Calculated properties

| crystal | space group | case | method | remark | result |
|---|---|---|---|---|---|
| SnTiNb<sub>2</sub>S<sub>8</sub> | - | 2D sheet | GGA-PBEsol | - | density of states N(E) averaged over approximately E<sub>F</sub> ± 0.4 eV 0.382 states/eV per atom |
| Ca2RhN2 | I4/mmm | - | HSE | - | density of states N(E) averaged over approximately E<sub>F</sub> ± 0.4 eV 0.474 states/eV per atom |
| MnFe2Pt2Ni5 | P4mm | Ga substituting for Ni (site 5 of 5), 20% Ga | HSE | doubtful: the cell isn't fully relaxed | density of states N(E) averaged over approximately E<sub>F</sub> ± 0.4 eV 0.335 states/eV per atom; near-E<sub>F</sub> spin polarization -29.35 %; total magnetic moment per cell 13.93 μB; highest spin magnetic moment among all atomic sites 4.178 μB |
| MgSc<sub>3</sub>Pd<sub>12</sub> | P4/mmm, #123 | V<sub>Pd</sub> (q = 0) (site 2 of 5), supercell of 32 atoms | SOGGA | - | density of states N(E) averaged over approximately E<sub>F</sub> ± 0.4 eV 0.758 states/eV per atom |
| WPd<sub>6</sub>Zn | P4/mmm, #123 | Pd<sub>W</sub> (q = 0), supercell of 32 atoms | r²SCAN+D3(BJ)-ATM | - | density of states N(E) averaged over approximately E<sub>F</sub> ± 0.4 eV 0.619 states/eV per atom |
| Hf2NbTi2C5 | R-3m | Ag substituting for Ti, 1 in 8 | r²SCAN+SOC | - | density of states N(E) averaged over approximately E<sub>F</sub> ± 0.4 eV 0.282 states/eV per atom |
| Pd<sub>3</sub>In<sub>7</sub> | Im-3m, #229 | Sn<sub>In</sub> (4-fold site), substituted fraction x = 1/28 | r²SCAN+rVV10 | - | density of states N(E) averaged over approximately E<sub>F</sub> ± 0.4 eV 0.215 states/eV per atom |
| V<sub>4</sub>C<sub>2</sub>PS | P-6m2, #187 | B<sub>C</sub>, substituted fraction x = 1/8 | r²SCAN | - | density of states N(E) averaged over approximately E<sub>F</sub> ± 0.4 eV 0.556 states/eV per atom |
| ordered Hf<sub>0.375</sub>Zr<sub>0.625</sub>N | P3m1, #156 | Ta<sub>Zr</sub> (site 2 of 5), with 6.67% tantalum | HSE | - | density of states N(E) averaged over approximately E<sub>F</sub> ± 0.4 eV 0.209 states/eV per atom |
| Ir<sub>4</sub>Co | I4/m, #87 | - | BEEF-vdW | - | density of states N(E) averaged over approximately E<sub>F</sub> ± 0.4 eV 1.131 states/eV per atom; near-E<sub>F</sub> spin polarization -6.12 %; highest spin magnetic moment among all atomic sites 1.464 μB |
| Ca<sub>3</sub>Cu<sub>8</sub>Ga<sub>3</sub> | P-1, #2 | Hf<sub>Ca</sub> (15-fold site), substituted fraction x = 1/6 | rMS-RPBEl | - | density of states N(E) averaged over approximately E<sub>F</sub> ± 0.4 eV 0.424 states/eV per atom |
| Hf<sub>5</sub>NiSb<sub>3</sub> | P6<sub>3</sub>/mcm, #193 | V<sub>Ni</sub> (q = 0), supercell of 36 atoms | GGA-PBEsol | - | density of states N(E) averaged over approximately E<sub>F</sub> ± 0.4 eV 0.641 states/eV per atom |
| Hf<sub>4</sub>Co<sub>7</sub>Ge<sub>6</sub> | Im-3m, #229 | - | HSEsol | - | density of states N(E) averaged over approximately E<sub>F</sub> ± 0.4 eV 0.403 states/eV per atom |
| Ta<sub>2</sub>Mo | C2/m, #12 | - | vdW-DF-cx | - | density of states N(E) averaged over approximately E<sub>F</sub> ± 0.4 eV 0.860 states/eV per atom |
| L12 TiPt3 | Pm-3m | - | HSE03 | - | density of states N(E) averaged over approximately E<sub>F</sub> ± 0.4 eV 0.440 states/eV per atom |
| ZrSe<sub>3</sub> | - | 2D sheet | r²SCAN | - | density of states N(E) averaged over approximately E<sub>F</sub> ± 0.4 eV 0.023 states/eV per atom |
| Cu | Fm-3m | Ga substituting for Cu, 1 in 27 | r²SCAN | - | density of states N(E) averaged over approximately E<sub>F</sub> ± 0.4 eV 0.270 states/eV per atom |
| ordered PtSe<sub>1.8</sub>Te<sub>0.2</sub> | Cm, #8 | - | rVV10 | - | density of states N(E) averaged over approximately E<sub>F</sub> ± 0.4 eV 0.328 states/eV per atom |
| SrRh<sub>2</sub>Sn<sub>2</sub> | P4/nmm, #129 | Rh<sub>Sn</sub> (q = 0) (4-fold site), supercell of 30 atoms | AM05 | - | density of states N(E) averaged over approximately E<sub>F</sub> ± 0.4 eV 0.615 states/eV per atom |
| Pt<sub>2</sub>Al<sub>3</sub> | P-3m1, #164 | Hf<sub>Al</sub> (6-fold site), substituted fraction x = 1/18 | r²SCAN | - | density of states N(E) averaged over approximately E<sub>F</sub> ± 0.4 eV 0.208 states/eV per atom |
| ordered Hf<sub>0.25</sub>Zr<sub>0.25</sub>Ti<sub>0.5</sub>Si<sub>2</sub> | Pm, #6 | V<sub>Ti</sub> (q = 0) (site 2 of 2), supercell of 24 atoms | GGA-PBEsol | - | density of states N(E) averaged over approximately E<sub>F</sub> ± 0.4 eV 0.290 states/eV per atom |
| VPd<sub>4</sub>Ni<sub>3</sub>Ge<sub>4</sub> | P-4m2, #115 | Li<sub>Ni</sub> (site 3 of 3), substituted fraction x = 1/12 | GGA-PBEsol | - | density of states N(E) averaged over approximately E<sub>F</sub> ± 0.4 eV 0.534 states/eV per atom; near-E<sub>F</sub> spin polarization -5.52 %; total magnetic moment per cell 6.733 μB; highest spin magnetic moment among all atomic sites 1.326 μB |
| Zr<sub>8</sub>RhPd<sub>3</sub> | P4/mmm, #123 | Pt<sub>Pd</sub> (site 2 of 2), substituted fraction x = 1/12 | r²SCAN+SOC | - | density of states N(E) averaged over approximately E<sub>F</sub> ± 0.4 eV 0.704 states/eV per atom |
| Zr2TiNbN4 | P4mm | neutral N vacancy (next to 1 Ti and 5 Zr), 32-atom cell | rMS-RPBEl | - | density of states N(E) averaged over approximately E<sub>F</sub> ± 0.4 eV 0.396 states/eV per atom |